Simulation summary

PBE0@PBE run on triclinic ordered InGa0.5Al0.5O3 [P1] finished: calculated maximum bandgap in the neighbourhood of the Fermi energy = 4.116 eV, calculated ε(lowest unoccupied) − ε(highest occupied) = 4.116 eV